First-principles data

In$_2$Ga$_4$AsPSb$_4$ (P3m1), 2:2 superlattice
functional: DFT (PBEsol)
density: 5.451 g/cm³
mean distance to the nearest neighbour: 2.556 Å
lattice constant a: 4.299 Å
lattice constant c: 41.92 Å
mean distance from As to its 4 nearest neighbours: 2.589 Å
mean distance from P to its 4 nearest neighbours: 2.539 Å

NbCr$_2$RuC$_2$ (P4mm)
functional: DFT (PBE)
energy of formation: 0.0 eV per atom

In$_3$GaSe$_2$S$_2$ (P3m1)
functional: r²SCAN+D3(BJ)
lattice constant a: 3.873 Å
lattice constant c: 16.47 Å
density: 4.938 g/cm³
mean distance to the nearest neighbour: 2.537 Å
mean distance from Se to its 3 nearest neighbours: 2.551 Å

LiLaCdSbAs (Pmmm), 2:2 superlattice
functional: r2SCAN meta-GGA
computed band gap: 0.0 eV

PdPtSi2 (Pmn21), 2 + 2 superlattice
functional: PET-MAD-S 1.6 (machine-learned potential)
shear modulus (Hill average): 67.61 GPa
Young's modulus (Hill average): 177.2 GPa
Poisson's ratio (Hill average): 0.310
longitudinal speed of sound in a polycrystal: 4.978 km/s
transverse speed of sound in a polycrystal: 2.610 km/s
elastic Debye temperature: 352.7 K

PbBi$_2$Te$_4$, 2D sheet, parallel-stacked bilayer, Te on top of Te
functional: DFT-LDA
electron affinity: 4.7 eV

TaInSeS (Pmm2), 3:3 superlattice
functional: DFT (PBEsol)
mean distance from Se to its 3 nearest neighbours: 2.568 Å

GeSe$_2$, 2D sheet, 2L, θ = 180°, Se atop Se
functional: DFT (PBE)
work function: 5.5 eV

GaS, sheet, two layers, turned 180°, S over Ga
functional: MS2
ionization potential: 6.2 eV

TiWCo$_4$Al$_2$ (P4/mmm), 2:2 superlattice
functional: rSCAN
density of states within about 0.4 eV of the Fermi level: 0.397 states/eV per atom
spin polarisation near the Fermi level: 81.82 %
largest spin moment on one atom: 1.325 μB

AlGaCO (R3m), 2:2 superlattice
functional: r2SCAN meta-GGA
remark: doubtful
density of states within about 0.4 eV of the Fermi level: 0.081 states/eV per atom

Pt (Fm-3m)
functional: DFT (PBE)
density: 20.71 g/cm³
mean distance to the nearest neighbour: 2.807 Å
lattice constant a: 3.970 Å
mean distance from Pt to its 12 nearest neighbours: 2.807 Å
observed: density 21.45 g/cm³ (pure), a = 3.923 Å (face-centered cubic)

PdNiGe2 (Pmn21)
functional: MACE-MPA-0 (machine-learned potential)
volume: 15 Å³ per atom

AlCdC$_2$Ni$_6$ (P4/mmm), 1:1 superlattice
functional: DFT-LDA
computed band gap: 0.0 eV

TaNbCS (Imm2)
functional: PET-OMAD-S (machine-learned potential)
bulk modulus: 236 GPa

TaWS$_4$ (P$\bar{6}$m2)
functional: r²SCAN+rVV10
density of states within about 0.4 eV of the Fermi level: 0.316 states/eV per atom

InSe, 2D sheet, 2L, θ = 180°, Se atop Se
functional: PBE+D3(BJ)
ionization potential: 5.7 eV

Li2MgAg (P4/mmm), 1 + 1 superlattice
functional: SevenNet-0 (machine-learned potential)
energy of formation: -0.2 eV per atom

PbBr$_2$, 2D sheet
functional: r2SCAN meta-GGA
electron affinity: 4.1 eV

Zr$_3$CN (R32)
functional: DFT (PBE)
remark: doubtful: it includes the strain energy of another functional's geometry
energy of formation: -1.1 eV per atom

NbTiN2 (P-3m1)
functional: MACE-MPA-0 (machine-learned potential)
energy of formation: -1.3 eV per atom

SnSb$_2$Te$_4$, 2D sheet, two stacked monolayers, same orientation, tellurium above deeper-lying tellurium
functional: HSE06@PBE
ionization potential: 4.7 eV

ideal β-cristobalite GeO$_2$ (Fd$\bar{3}$m)
functional: DFT (PBEsol)
remark: doubtful
hole mass (harmonic mean over directions): 1.914 m_e

WS$_2$, 2D sheet, 2L, θ = 180°, S atop S
functional: DFT-LDA
computed band gap: 1.7 eV